Calculated properties

DFT-r2SCAN run on amorphous In-Ga-Zn oxide (In:Ga:Zn = 3:1:1), Zn atom (bonded to 4 O at 1.90 to 2.14 Å), defect-free, quenched sample 4 (remark: such values missed their lab check; a learned potential made the glass) finished: ⁶⁷Zn quadrupolar coupling constant C_Q = 26.0 MHz, asymmetry ηQ of the quadrupole coupling tensor = 0.64
r²SCAN+rVV10 run on HCOOH adsorbed at the a-Al2O3 surface with an F density of 7.2 per nm², coverage 0.90 per nm², intact (remark: not checked against measurements; one small patch, and a learned potential made the glass; the surface is metastable, as it has a lower form) finished: adsorbate binding energy Eb (more negative = stronger binding) = -1.76 eV
RPBE run on single Sb adatom on the Cu(111) surface (remark: not checked against measurements) finished: E_ads (vs. isolated atom, negative = bound) = -2.595 eV
DFT-r2SCAN run on amorphous In-Ga-Zn-O (In:Ga:Zn = 2:1:3), O atom (bonded to 1 In, 1 Ga and 2 Zn at 1.97 to 2.17 Å), defect-free, quenched sample 1 (remark: such values missed their lab check; a learned potential made the glass) finished: ¹⁷O NMR quadrupolar coupling parameter C_Q = -3.14 MHz, asymmetry ηQ of the quadrupole coupling tensor = 0.62
r²SCAN+rVV10 run on short-circuited CoSi2/o-Hf0.5Zr0.5O2/CoSi2 heterostructure (polar Pca2_1 phase, Si-terminated electrodes, all layers (001)-oriented), 6 cation planes thick, ordered alloy, fluorite-type CoSi2 strained to fit the film, abrupt single-domain model, polarization counted from cubic fluorite (remark: not checked against measurements; the electrode is strained by up to 5.1%; the film is so thin that its interfaces distort its middle) finished: out-of-plane E-field in the film (negative if depolarizing) = -0.7 MV/cm
harmonic transition-state theory on r²SCAN+rVV10//rev-vdW-DF2 run on the reaction SiH2CH3* → SiHCH3* + H* on Si-terminated TaSi2(10-12) (remark: the same calculation in rev-vdW-DF2 missed its lab check on barriers; further bonds break past the saddle) finished: log10(k1/s⁻¹), forward step, T = 200 °C = 13.0, log10(k1/s⁻¹), forward step, T = 300 °C = 13.1, log10(k1/s⁻¹), forward step, T = 400 °C = 13.1
ωB97M-V//ωB97X-D3(BJ) run on the gas-phase dissociation AlMe3(PH3) → AlMe3 + PH3 (remark: not checked against measurements) finished: bond dissociation energy D_0 = 0.37 eV
DFT-HSE06 run on interstitial H near the interfaces of the Hf0.5Zr0.5O2/SiO2 stack on Si(001), 1.4 Å into the amorphous Hf0.5Zr0.5O2 from interface 3, the second interface of SiO2 with Hf0.5Zr0.5O2, bonded to 1 O at charge +1, bonded to 1 Hf + 1 Zr at charge -1 (remark: one site in one model; not converged with the cell's size; this method missed its lab check; includes rebonding) finished: configuration coordinate displacement ΔQ for the +1/-1 transition = 17.5 amu^½ Å
r²SCAN ΔSCF on r²SCAN+rVV10 geometries run on bare Ge(100) in the p(2×2) buckled-dimer reconstruction, C atom (in C2H6Ga; bonded to 3 H and Ga; one of 2 alike) of reacted GaMe3 (split into C2H6Ga (on Ge) and CH3 (on Ge)), coverage 0.78 per nm² (remark: not checked against measurements; other products may be lower) finished: ΔBE(C 1s) vs. C bonded to 3 H and Ga in GaMe3(g) = -0.92 eV, initial-state part of the C 1s shift (relative to C bonded to 3 H and Ga in gaseous GaMe3) = 0.88 eV, final-state (screening) part of the C 1s shift (relative to C bonded to 3 H and Ga in gaseous GaMe3) = -1.80 eV
r²SCAN+rVV10 run on bilayer of WSSe (S-W-Se from the bottom) on WSSe (Se-W-S from the bottom) in AbA CbC stacking, sites lettered from the bottom, anions in capitals (remark: not checked against measurements) finished: Ev(Γ) vs. top-surface vacuum level = -4.769 eV, share of the VBM partial charge density in layer 1 from the bottom = 50 %, share of the VBM partial charge density in layer 2 from the bottom = 50 %, CBM at K vs. vacuum (top surface) = -3.472 eV, projected weight of the lowest-energy conduction band state on layer 1 from the bottom = 50 %, projected weight of the lowest-energy conduction band state on layer 2 from the bottom = 50 %
r²SCAN with HSE06 band edges + a polaron self-interaction correction run on zircon-type ZrSiO4, Y_Si defect (remark: less sure for a partly filled d or f shell; the host's gap may be too narrow; the carriers probably lie mostly on the host's atoms; this method missed its lab check) finished: acceptor level (0/−) above Ev = 1.94 eV, acceptor level (0/−) below Ec = 4.51 eV
r²SCAN-D4//ωB97X-D3(BJ) run on MoF5···HCl precursor complex on the gas-phase protolysis pathway to MoClF4 + HF, doublet (remark: not checked against measurements) finished: H_rel (298 K, separated reactants as zero) = -27.4 kJ mol⁻¹
PBE0-D3(BJ)/SMD//B3LYP-D4 run on HF + Si(OH)2(NHSiH3)2 → SiH3(NH2) + SiF(OH)2(NHSiH3) (in water), undissociated molecules at 1 mol/L in pure water, no explicit solvent (remark: checked against only a few measurements; the continuum hydrates HF too weakly) finished: ΔrG(25 °C) = -67.1 kJ mol⁻¹
HSE06 ΔSCF on r²SCAN geometries run on a-InGaZnO4 (cooling rate 3 K/ps), O atom (of a hydroxyl; neighbours Zn at 1.94 Å (which has 5 O), In at 2.41 Å (5 O); H at 0.971 Å; 0.97 Å from the defect) at interstitial H (charge -1; as a hydroxyl; nearest metals Zn at 2.3 Å, Ga at 2.3 Å, In at 2.5 Å, Ga at 2.8 Å and In at 2.8 Å) (remark: a learned potential made the glass; it may ionize in a larger cell; metals trap two of the electrons, and in HSE06 such forms are almost never as stable as charge +1; without the cell's charged background, about 0.2 eV higher per unit of positive charge) finished: oxygen 1s core-level binding energy minus its mean value in the film without defects = 0.30 eV
DD-RSH-CAM run on o-hafnium oxide [Pca21], Ta_i defect (remark: a lower state may be missing; an unsure finite-size correction; this method missed its lab check on levels) finished: emission FWHM at 300 K for electron capture in charge state +5 = 0.77 eV
B2GP-PLYP-D3(BJ)//ωB97X-D3(BJ) run on gas-phase dissociation SiMe3(dmp) → SiMe2(dmp) + CH3, dmp: 3-dimethylaminopropyl (remark: not checked against measurements) finished: bond dissociation energy D_0 = 3.81 eV
DFT (LDA) run on wurtzite Al0.67Sc0.33N with 4.17% Lu on the cation sublattice, stress-free, one quasi-random Al30Sc16Lu2N48 cell (remark: the same calculation in r2SCAN+rVV10 missed its lab check) finished: ε∞ (E ⊥ c) = 5.49, high-frequency relative permittivity ε∞ along c = 5.79
DFT-PBEsol run on RbCu4Se3 [P4/mmm], r2SCAN structure finished: product of bulk resistivity and electron mean free path for current along a, with constant mean free path = 24.1 ×10⁻¹⁶ Ω m², product of bulk resistivity and electron mean free path for current along c, with constant mean free path = 150 ×10⁻¹⁶ Ω m², ρλ product (constant mean free path, from the direction-averaged conductivity) = 33.4 ×10⁻¹⁶ Ω m²
r²SCAN with semicore states run on amorphous In-Ga-Zn-O (In:Ga:Zn = 4:1:1), O atom (bonded to 2 In and 1 Ga at 1.86 to 2.12 Å), defect-free, quenched sample 1 (remark: such values missed their lab check; a learned potential made the glass) finished: ¹⁷O NMR quadrupolar coupling parameter C_Q = 4.95 MHz
r²SCAN+rVV10 run on bare Si(100) in the p(2×2) buckled-dimer reconstruction, reaction SiCl4 → SiCl3* + Cl*, 1.18 nm² cell (remark: this method missed its lab check on barriers; a lower path may exist; the path was followed in a higher electronic state) finished: activation energy from the adsorbed state = 0.35 eV, transition-state energy referenced to the reactants at infinite separation = -0.07 eV
harmonic transition-state theory on r²SCAN+rVV10//rev-vdW-DF2 run on the reaction CH3C(O)2CHC(CH2)O* → CH3C(O)2CHC(CH)O* + H* on Ru(10-15) (remark: the same calculation in rev-vdW-DF2 missed its lab check on barriers) finished: log10(k1/s⁻¹), forward step, T = 200 °C = 3.0, log10(k1/s⁻¹), forward step, T = 300 °C = 4.8, log10(k1/s⁻¹), forward step, T = 400 °C = 6.1, log₁₀(k_−1/s⁻¹), reverse step, per site with θ = 1 for each reacting adsorbate, T = 300 °C = 7.2
DFT-HSE06 run on wurtzite-type ZnO with lithium substituted on 25% and indium on 25% of the cation sites, stress-free, one quasi-random Zn24Li12In12O48 cell (remark: not checked against measurements) finished: a-axis lattice parameter = 3.328 Å, c-axis lattice parameter = 5.155 Å
DFT-HSE06 run on a-InGaZnO (In:Ga:Zn = 1:1:4) with one O atom replaced by N, at an O site originally bonded to Zn at 1.90 Å, Zn at 1.91 Å, In at 2.07 Å (remark: a learned potential made the glass; not checked against measurements, and a related check on crystals missed; a single hole may be bound too weakly; one site in one model; may include the glass's own relaxation) finished: acceptor level (0/−) below Ec = 0.73 eV, acceptor level (0/−) above Ev = 1.68 eV
CCSD(T)//ωB97X-D3(BJ) run on dissociation of an isolated HfF2Cl2 molecule into HfFCl2 and F⁻ upon capture of a free electron (remark: not checked against measurements) finished: thermochemical threshold at 0 K = 3.55 eV
ωB97M-V/SMD//B3LYP-D4 run on the aqueous cleavage of the Ge-O bond of GeF3-OSiH3 (a cluster model of SiGe's oxide) by HCl, 3 further explicit waters, etchant at 1 mol/L, its parts already together, associative path (remark: this method missed its lab check) finished: gas-phase electronic contribution to the activation free energy at 25 °C = 0.3 kJ mol⁻¹, continuum solvation component of the Gibbs free energy barrier at 25 °C = 41.6 kJ mol⁻¹, ΔZPE term of the free-energy barrier ΔG‡ at 25 °C = -3.1 kJ mol⁻¹, thermal enthalpy term ΔH‡_therm of the Gibbs energy of activation at 25 °C = -1.3 kJ mol⁻¹, entropic contribution (−TΔS‡) to the Gibbs free energy of activation at 25 °C = 1.0 kJ mol⁻¹
vdW-DF2 run on SO2 on NH-terminated TiN(111), with 1 ML NH in the next-layer N sites, coverage 1.08 per nm², intact (remark: not checked against measurements; an idealized termination) finished: adsorbate binding energy Eb (more negative = stronger binding) = -0.72 eV
DD-RSH-CAM run on tetragonal barium titanate [P4mm], B_Ba defect (remark: the perfect host is probably unstable at 0 K) finished: r_min(B–O), charge state q = +1 = 1.37 Å, B off-site displacement, q = +1 = 1.73 Å, r_min(B–O), charge state q = 0 = 1.37 Å, B off-site displacement, q = 0 = 1.72 Å
ωB97M-V/SMD//B3LYP-D4 with no outer waters run on [Cu(H3SiO4)2(H2O)4] (solvent: water), octahedral, doublet, ligand bound by 2 O, protonated at O ×6; ligand, in any protonation state: silicate finished: intrinsic atomic orbital (IAO) charge of the Cu atom = 1.43 e, IAO ligand charge q(H3SiO4), mean per ligand = -0.80 e, ⟨q_IAO⟩ of the H₂O ligands = 0.04 e, highest IAO charge on any H atom = 0.429 e, spin population ρs(Cu) = 0.78
LAK on r²SCAN geometries run on amorphous In-Ga-Zn-O (In:Ga:Zn = 5:1:3), O atom (neighbours Zn at 2.02 Å (which has 5 O), In at 2.15 Å (6 O), In at 2.22 Å (6 O), In at 2.22 Å (6 O); 2.43 Å from the defect) at interstitial H (charge 0; as H on metal; nearest metals Zn at 1.7 Å, In at 2.7 Å, In at 2.9 Å, Zn at 2.9 Å and In at 3.5 Å) (remark: a learned potential made the glass; the structure isn't a minimum in HSE06; this form is never the stable one in HSE06) finished: s-orbital spin population in the atom's PAW sphere = 0.006 electrons, p contribution to the atom's net spin in its projector augmented-wave (PAW) sphere = 0.103 electrons
ωB97M(2)//PBE0-D3(BJ) run on the gas-phase reaction GeF4(SMe2) → GeF4 + Me2S (remark: not checked against measurements) finished: reaction enthalpy for bond cleavage at 298 K = 40.2 kJ mol⁻¹
RPBE run on Zr3Al [Pm-3m], jump of one host Zr atom into a neighboring Zr vacancy, 3.1 Å jump with fractional vector 0.5, 0, 0.5 (remark: not checked against measurements) finished: energy barrier Eb = 0.99 eV
r²SCAN-D4//ωB97X-D3(BJ) run on reactant complex of the gas-phase reaction Hf(CH3O)(MeCp)2(CH3) + B(OH)(OSiH3)2 → Hf(OB(OSiH3)2)(CH3O)(MeCp)(CH3) + MeCpH, singlet; second reactant: a molecular model of boron's hydroxyl; surface modeled: silica; MeCpH: 1-methylcyclopentadiene (remark: not checked against measurements) finished: H_rel (298 K, separated reactants as zero) = -57.4 kJ mol⁻¹